Within r2SCAN, Sc2Ir2Ga3 (C2/m) is found to have a plasma frequency ω_p of 3.99 eV, a root-mean-square Fermi velocity of 4.73 ×10⁵ m/s, a product of electrical resistivity ρ and carrier mean free path λ of 16.3 ×10⁻¹⁶ Ω m², a min. plasma freq. of 3.57 eV, a maximum plasma frequency of 4.57 eV and a ρλ product along the best axis of 14.1 ×10⁻¹⁶ Ω m².

CaSbF5 (C2/c) was studied in r²SCAN+SOC, where its r2SCAN band gap with spin-orbit coupling equals 3.13 eV.

Within r²SCAN+SOC, C9H6Cd2Cl3N7 (P21) is found to have a spin splitting ΔE_VB of 1 meV and a conduction-band spin splitting of 0.00 meV.

Within r²SCAN+U+rVV10, Mn3Sn5Br16 (Cm) is found to have a theoretical smallest valence-to-conduction band separation at the same k-point of 2.94 eV and a theoretical SOC-corrected band gap of 2.63 eV.